When the (0001) face of alpha-quartz germanium oxide [P3₂21] (slab thickness = 5.8 Å) is calculated with r2SCAN meta-GGA, the ionization potential is 8.58 eV.
We ran HSE06 hybrid DFT on the (1 1 0) face of chalcopyrite zinc tin antimonide (slab thickness = 9.0 Å) and found that its ionization potential is 4.88 eV.
When a two-dimensional structure of monoclinic Bi₂Sb₂Se₃Te₃ [Cm] (1L nanosheet) is calculated with r2SCAN+rVV10 (remark: doubtful), the ionization potential is 5.79 eV.
Experiment gives TlI (Cmcm) an ionisation energy of 5.6 eV (p-type). We ran HSE06@PBE on the (1 1 0) face of CsCl-type thallous iodide (slab thickness = 5.9 Å) and found that its ionization potential is 6.00 eV.
When a (100) thin film of silicon(IV) oxide (around 8 Å in thickness) is calculated with r2SCAN meta-GGA, the ionization potential is 9.10 eV.
When the (0 1 0) face of monoclinic Al₃InN₄ [Cm] (slab thickness = 8.0 Å) is calculated with DFT-LDA, the ionization potential is 5.74 eV.
We ran optB88-vdW on a two-dimensional structure of hexagonal boron nitride [P-6m2] (1L nanosheet) and found that its ionization potential is 6.00 eV.
We ran PBEsol0 on a two-dimensional structure of TiHfGe₂Te₈ and found that its ionization potential is 5.43 eV.
When the (0 0 1) face of scheelite lanthanum orthoniobate (slab thickness = 11.7 Å) is calculated with DFT (PBE), the ionization potential is 6.91 eV.
When a sheet of PbGeAs2 [Cm] (1 layer) is calculated with PBE+D3(BJ) (remark: doubtful), the ionization potential is 4.92 eV.
We ran DFT (PBEsol) on the (11-20) surface of CdMgS2 [P3m1] (4.1 Å film) and found that its ionization potential is 6.47 eV.
We ran SCAN on a (10-10) thin film of Al₆C₃SeS₂ (~10 Å slab cut parallel to the {11-20} planes of the hexagonal parent structure) and found that its ionization potential is 4.93 eV.